First-principles data

1. neutral F atom interacting with a neutral As atom in vacuum, lowest electronic state found, head-on collision, by centre-of-mass energy: scalar-relativistic ωB97M-V (remark: not checked against measurements) internuclear separation at closest approach for E = 1 eV 1.332 Å, internuclear separation at closest approach for E = 3 eV 1.286 Å, internuclear separation at closest approach for E = 10 eV 1.182 Å, internuclear separation at closest approach for E = 30 eV 1.036 Å, internuclear separation at closest approach for E = 100 eV 0.837 Å, internuclear separation at closest approach for E = 300 eV 0.627 Å
2. neutral Be atom interacting with a neutral Cl atom in vacuum, lowest electronic state found, head-on collision, by centre-of-mass energy: scalar-relativistic r2SCAN (remark: not checked against measurements) internuclear separation at closest approach for E = 1000 eV 0.2645 Å, internuclear separation at closest approach for E = 3000 eV 0.1424 Å
3. an isolated pair of neutral Zn and Se atoms, lowest electronic state found, head-on collision, by centre-of-mass energy: scalar-relativistic LDA (remark: not checked against measurements) internuclear separation at closest approach for E = 1 eV 1.693 Å, internuclear separation at closest approach for E = 3 eV 1.612 Å, internuclear separation at closest approach for E = 10 eV 1.450 Å, internuclear separation at closest approach for E = 30 eV 1.245 Å, internuclear separation at closest approach for E = 100 eV 1.000 Å, internuclear separation at closest approach for E = 300 eV 0.796 Å
4. neutral Kr atom interacting with a neutral Ba atom in vacuum, lowest electronic state found, head-on collision, by centre-of-mass energy: scalar-relativistic PBE0 (remark: not checked against measurements) internuclear separation at closest approach for E = 1 eV 2.696 Å, internuclear separation at closest approach for E = 3 eV 2.355 Å, internuclear separation at closest approach for E = 10 eV 1.987 Å, internuclear separation at closest approach for E = 30 eV 1.646 Å, internuclear separation at closest approach for E = 100 eV 1.276 Å, internuclear separation at closest approach for E = 300 eV 0.964 Å